rev-vdW-DF2 gives an ordered monolayer of the phosphonic acid C6H7O3P (R-PO(OH)2 → RPO3H* + H*, R = phenyl, H* on a surface anion) on bare (-111) surface of the monoclinic polymorph of HfO2 (4.58 molecules per square nanometre, with 2 in the computational cell) (remark: a proton has passed between the heads, so the equation gives their average form) a mean number of bonds to the surface of 1.5 per molecule and a mean bond length from the molecule's O to the surface's Hf of 2.19 Å.
rev-vdW-DF2 gives an ordered monolayer of the sulfonic acid C6H6O3S (R-SO3H → RSO3* + ½ H2, R = phenyl) on unmodified tungsten (110) (3.54 molecules per square nanometre, with 1 in the computational cell) a mean number of bonds to the surface of 3 per molecule and a mean bond length from the molecule's O to the surface's W of 2.25 Å.